First-principles data

[optB88-vdW] Ti5Si in #155: mean density of states in a window of roughly ±0.2 eV centred on E_F = 0.961 states/eV per atom
[DFT-r2SCAN] BaNa2Y in P4/mmm, on the lattice of BaCa2Y: mean distance to the closest neighbouring atom = 3.779 Å, avg. NN distance at the Na site (13 neighbors) = 4.022 Å
[r2SCAN+rVV10] PdMoTiHf in #216: enthalpy of formation = -0.39 eV/atom
[GW (G0W0 from r2SCAN)] AlTlZnSe3Te in #1, ε_biax = -1% in the (001) plane: computed E_g (direct) = 1.490 eV
[DFT-PBEsol] Ga2PdLaSi in #44: bulk elastic modulus = 106 GPa
[DFT-PBEsol] defect chalcopyrite Ga2MnS4, ε_biax = -1.5% in the (001) plane: largest local magnetic moment (spin contribution) = 4.074 μB, energy difference ΔE with respect to the unstrained lattice = 1.548 meV/atom, mean in-plane stress σ_∥ (positive = tensile) = -0.805 GPa
[DFT-PBEsol] In2BNAs2 in #156 (remark: without LO-TO splitting): top zone-centre optical mode = 961 cm-1
[DFT-r2SCAN] Mg2SO in #65, shear strain of +5.4% between the [010] and [100] directions: computed E_g (direct) = 2.789 eV
[DFT (LDA)] Ga2GeSb2Te7 in #164: mean density of states in a window of roughly ±0.4 eV centred on E_F = 0.347 states/eV per atom
[rev-vdW-DF2] ordered Sc0.8Al0.2N in #71 (remark: doubtful: it includes the strain energy of another functional's geometry): enthalpy of formation = -1.92 eV/atom
[DFT-r2SCAN] Cu2GeS3 in #44: lattice parameter a = 3.748 Å, cell parameter along the b axis = 11.10 Å, c lattice constant = 5.277 Å, density ρ = 4.474 g/cm³, mean distance to the closest neighbouring atom = 2.247 Å, average distance from Ge to its 4 nearest neighbors = 2.285 Å [measured: Cu2GeS3 (β, cubic, F-43m): density 4.36 g/cm³ (experimental)]
[DFT-PBEsol] InLaSi2 in #164: bulk elastic modulus = 72 GPa
[DFT-r2SCAN] RuW2Ta2 in #139: ρλ figure of merit for c-axis transport = 16.26 10⁻¹⁶ Ω m²
[DFT-HSE06] InLi2RbBr5Cl in #1: computed E_g (direct) = 4.195 eV
[HSE12+SOC] NbHfLaO6 in #163, +1% biaxial strain in (0001), no Poisson relaxation: computed E_g (direct) = 5.809 eV
[DFT-PBEsol] Ca2NaPO in #123: electron effective mass = 0.24 m_0